DFT results

* a (001) superlattice of rock-salt MgO and CaO, 1 and 1 cation planes in turn, stress-free, space group P4/mmm: r²SCAN+rVV10 (remark: not checked against measurements) mean bond length of Mg 2.269 Å, shortest bond of Mg 2.267 Å, effective coordination number of Mg 6, largest displacement of Mg from its ideal site 0.00 Å, mean bond length of Ca 2.269 Å, shortest bond of Ca 2.267 Å
* a (110) superlattice of rock-salt MgO and BeO, 2 and 2 cation planes in turn, stress-free, space group P1: r²SCAN+rVV10 (remark: not checked against measurements; the rock-salt cell is probably only metastable) mean bond length of Mg 2.079 Å, shortest bond of Mg 1.984 Å, effective coordination number of Mg 5.7, largest displacement of Mg from its ideal site 0.21 Å, mean bond length of Be 1.565 Å, shortest bond of Be 1.535 Å
* the 180° domain wall on (11-20) in wurtzite MgSe, the armchair inversion boundary, at +3% biaxial strain across the polar axis: r²SCAN+rVV10 mean bond length of Mg (inside a domain) 2.597 Å, mean bond length of Mg (at the wall) 2.600 Å, mean bond length of Mg (at the moving wall's transition state) 2.620 Å
* MgO in the rock-salt structure with Be occupying 1 of the 16 Mg sites in the cell, (111) film at -2% biaxial strain, space group Cm: r²SCAN+rVV10 (remark: not checked against measurements) mean bond length of Mg 2.067 Å, shortest bond of Mg 2.018 Å, effective coordination number of Mg 5.9, largest displacement of Mg from its ideal site 0.08 Å, mean bond length of Be 1.673 Å, shortest bond of Be 1.672 Å